InTl4K3Br8 (R-3m, rhombohedral) / r2SCAN+rVV10 / mean Bader atomic volume of potassium: 21.8 Å3 / mean Bader atomic volume of thallium: 33.3 Å3 / mean Bader atomic volume of indium: 31.7 Å3 / mean Bader atomic volume of bromine: 42.4 Å3
Sb3O2F5 (P2/c) / r2SCAN+rVV10 / mean Bader atomic volume of antimony: 19.7 Å3 / mean Bader atomic volume of oxygen: 13.4 Å3 / mean Bader atomic volume of fluorine: 15.3 Å3
Co3Mn (Fm-3m, cubic) / r²SCAN / mean Bader atomic volume of manganese: 10.6 Å3 / mean Bader atomic volume of cobalt: 11.8 Å3
SnGa3Ag (P2_1/m, monoclinic) / r²SCAN / mean Bader atomic volume of silver: 19.2 Å3 / mean Bader atomic volume of gallium: 19.3 Å3 / mean Bader atomic volume of tin: 25.6 Å3
ZnSc5Se4 (I4/m) / r²SCAN / mean Bader atomic volume of zinc: 28.8 Å3 / mean Bader atomic volume of scandium: 11.7 Å3 / mean Bader atomic volume of selenium: 29.2 Å3
MnPF (P-1, triclinic) / r²SCAN / mean Bader atomic volume of manganese: 11.4 Å3 / mean Bader atomic volume of phosphorus: 22.5 Å3 / mean Bader atomic volume of fluorine: 13.9 Å3
CoLa2O5 (P1, triclinic) / r2SCAN+U / mean Bader atomic volume of lanthanum: 18.9 Å3 / mean Bader atomic volume of cobalt: 9.0 Å3 / mean Bader atomic volume of oxygen: 14.9 Å3
Rb2LaNb2O7 (Cmcm) / r²SCAN / mean Bader atomic volume of rubidium: 24.5 Å3 / mean Bader atomic volume of lanthanum: 17.7 Å3 / mean Bader atomic volume of niobium: 9.6 Å3 / mean Bader atomic volume of oxygen: 13.7 Å3
LaHP2O7·3H2O (Aea2, orthorhombic) / r2SCAN+rVV10 / mean Bader atomic volume of lanthanum: 17.4 Å3 / mean Bader atomic volume of hydrogen: 1.9 Å3 / mean Bader atomic volume of phosphorus: 2.8 Å3 / mean Bader atomic volume of oxygen: 16.5 Å3
Co4PdGa5 (P4/mmm) / r²SCAN / mean Bader atomic volume of cobalt: 12.0 Å3 / mean Bader atomic volume of palladium: 16.3 Å3 / mean Bader atomic volume of gallium: 11.6 Å3
GaPdTlF6 (P312, trigonal) / r²SCAN / mean Bader atomic volume of thallium: 32.0 Å3 / mean Bader atomic volume of palladium: 15.8 Å3 / mean Bader atomic volume of gallium: 6.5 Å3 / mean Bader atomic volume of fluorine: 15.3 Å3
C14H20N2O3 (C2, monoclinic) / r2SCAN+rVV10 / mean Bader atomic volume of carbon: 8.7 Å3 / mean Bader atomic volume of hydrogen: 5.6 Å3 / mean Bader atomic volume of oxygen: 16.3 Å3 / mean Bader atomic volume of nitrogen: 13.0 Å3